DFT results

Task: estimate the HSE06 on r²SCAN geometries result for an O atom (of a hydroxyl; neighbours Zn at 2.00 Å (which has 4 O), Ga at 2.17 Å (5 O), In at 2.17 Å (5 O); H at 0.977 Å; 0.98 Å from the defect) at interstitial H (charge -1; as a hydroxyl; nearest metals Zn at 2.3 Å, In at 2.6 Å, In at 2.7 Å, In at 2.8 Å and Ga at 2.9 Å) in a-InGaZnO4 (low density, 4.75 g/cc) (remark: such values missed their lab check; a learned potential made the glass; metals trap two of the electrons, and in HSE06 such forms are almost never as stable as charge +1; includes a lasting rearrangement of the glass).
Answer: ¹⁷O QCC (C_Q) -6.28 MHz and ηQ 0.32

Q: What does ωB97M-V//r²SCAN+rVV10 give for an inhibitor layer of pivalic acid (bound by tBuCOOH + OH* → C5H9O2* + H2O) on methylated amorphous SiO2 (a model of SiOCH), with 2.8 Si-CH3 and 1.4 OH per nm² (1.45 nm² cell) (remark: r2SCAN+rVV10 missed its lab check on layers' densities and losses; another form might fill its gaps; one patch of a glass that a learned potential made; the slab may have a lower form; this layer may not form)?
A: The saturation density of molecules, until sites are exhausted or further molecules bind over 0.6 eV more weakly than the first is 0.7 molecules per nm².